Simulation summary

r2SCAN+rVV10 gives a surface Si atom (bonded to 3 N, and to N of the adsorbate; 0.2 Å below the adsorbate-free surface's top heavy atom) beside intact adsorbed SiMe3(NMe2) on bare β-Si3N4(0001) (coverage 0.67 per nm²) (remark: the surface is metastable, as it has a lower form; at best metastable, as a reacted form is lower) a Si-N bond length (min) of 1.62 Å, a largest bond length d(Si–N) of 1.81 Å and an interatomic distance of the Si-N bond (substrate to adsorbate) of 1.91 Å.